| compound | space group | case | theory | remark | result |
|---|---|---|---|---|---|
| monoclinic Ga₂O₃ | - | Ca atom occupying a Ga lattice site adjacent to a Hf atom occupying a Ga lattice site, lowest-energy configuration for each charge state | DD-r2SCAN | not checked against measurements | relaxation volume in charge state 0 20.5 Å³; slope of the defect formation energy versus biaxial strain in the (001) plane (tensile positive) for charge state 0 -366 meV/%; strain derivative of the defect formation energy under uniaxial tension along [100], charge state 0 -78 meV/% |
| conversion of surface-bound H₂O to surface-bound OH and one H adatom on Ir(111) with acac preadsorbed at an areal density of 3.1 nm⁻² | - | 1.61 nm² cell, acac: acetylacetonate | harmonic transition-state theory on optB88-vdW//rev-vdW-DF2 | the same calculation in rev-vdW-DF2 missed its lab check on clean surfaces' barriers; the layer rearranges into a lower form than its reference; the layer has a lower arrangement that the search missed; the barrier may be too high, as the path starts above the reactants' lowest state; counts from the reactant's rearranged layer; the top may be too high, as its layer is in a higher form than the reactant's; the search may have missed a lower arrangement of the layer | log₁₀ of the forward rate constant k_f (s⁻¹) at 200 °C 4.7; log₁₀ of the forward rate constant k_f (s⁻¹) at 300 °C 6.2; log₁₀ of the forward rate constant k_f (s⁻¹) at 400 °C 7.3 |
| AlF₃/Pt(111) | - | - | detailed balance with unit sticking on optB88-vdW//rev-vdW-DF2 | the same calculation in rev-vdW-DF2 missed its lab check on binding energies | log10(k_des/s⁻¹) at 200 °C 4.9; log10(k_des/s⁻¹) at 300 °C 6.7; log10(k_des/s⁻¹) at 400 °C 7.9 |
| amorphous InGaZnO_x (In/Ga/Zn molar ratio 3/2/1) | - | O atom (bonded to 2 Ga and 1 Zn; 2.56 Å from the defect) at interstitial H (charge -1; as H on metal; nearest metals Zn at 1.7 Å, Zn at 1.8 Å, Ga at 3.1 Å, Zn at 3.1 Å and Ga at 3.2 Å) | LAK on r2SCAN geometries | such values missed their lab check; a learned potential made the glass; usually not the lowest form at this charge | ¹⁷O quadrupolar coupling constant C_Q 5.25 MHz |
| reaction CoCp2* → Co(Cp)* + (Cp)* on Co/Si-terminated CoSi(100) precovered with 20.5 Co per nm² | - | in-plane cell area 1.56 nm² | optB88-vdW//rev-vdW-DF2 | the same calculation in rev-vdW-DF2 missed its lab check on clean surfaces' barriers; it may split as it lands; the path may rise further; only an estimate, as no saddle converged | E_TS − E_IS, with the adsorbed reactant as initial state 1.09 eV |
| (001) facet of monoclinic HfO₂ hydroxylated to 7.6 bridging OH sites per nm² | - | band of the Mo-O stretch of O bonded to Mo (one mode per cell) at the reacting site before the step O-H* + O-MoO2Cl* → (O)2MoO2* + HCl (earlier: MoO2Cl2 binds at O-H and loses Cl as HCl), in-plane cell area of 1.1 nm² | DFT (PBEsol) | - | average length of the bonds undergoing the stretching vibration 1.694 Å |
| bare α-Al₂O₃(11̄02) slab | - | ordered monolayer of the phosphonic acid C12H27O3P (R-PO(OH)2 → RPO3H* + H*, R = dodecyl, H* on a surface anion), Γ = 2.74 molecules nm⁻², 2/cell | optB88-vdW on rev-vdW-DF2 geometries | this kind of calculation missed its lab check; such changes were mostly too negative; protons moved, so the layer isn't quite the equation's product | vacuum level shift ΔE_vac on coating, excluding band bending -0.22 eV |
| orthorhombic ZrSi₂ | Cmcm, No. 63 | Au diffusion via vacancies, substitutional on the Si site, bound to V_Si, lattice parameters c < a < b, chemical-potential bounds set by elemental phases or spontaneous vacancies, no competing compounds | PBEsol on r2SCAN geometries | the same calculation in r2SCAN missed its lab check; diffusion in real samples may be far faster | Zr-rich activation energy for diffusion via equilibrium vacancies 1.66 eV; Si-rich activation energy for diffusion via equilibrium vacancies 2.80 eV |